First-principles data

TiNbPdZn [P4mm] | r2SCAN | reflectance (450 nm): 54 % | reflectance (550 nm): 57 % | reflectance (633 nm): 63 % | reflectance (650 nm): 64 %